DFT results

With DFT (r2SCAN), we obtain for Li4SnSe4 [No. 62] an electron density of states mass of 1.6 m_e, an effective density of conduction states at 300 K of 4.9e+19 per cm³, a distance to the next conduction band of 0.00 eV, a hole mass of 0.98 m_e, a hole density of states mass of 1.3 m_e and an effective density of valence states at 300 K of 3.7e+19 per cm³.
With r2SCAN+U+rVV10, we obtain for K2MnBr2Cl2 [Immm] an electron density of states mass of 0.94 m_e, an effective density of conduction states at 300 K of 2.3e+19 per cm³, a distance to the next conduction band of its spin of 0.37 eV, a hole mass of 1.6 m_e, a hole density of states mass of 3.9 m_e and an effective density of valence states at 300 K of 2e+20 per cm³.
With r2SCAN+rVV10, we obtain for Li2CaCeBr8 [P-1] an electron density of states mass of 34 m_e, an effective density of conduction states at 300 K of 5e+21 per cm³, a distance to the next conduction band of 0.11 eV, a hole mass of 4.4 m_e, a hole density of states mass of 7.6 m_e and an effective density of valence states at 300 K of 5.3e+20 per cm³.
With r2SCAN+U+rVV10, we obtain for Li2MoBr6 [R-3] an electron density of states mass of 0.65 m_e, an effective density of conduction states at 300 K of 1.3e+19 per cm³, a distance to the next conduction band of its spin of 2.71 eV, a distance to the conduction bottom of the other spin of 1.69 eV, a hole mass of 1.9 m_e and a hole density of states mass of 3.7 m_e.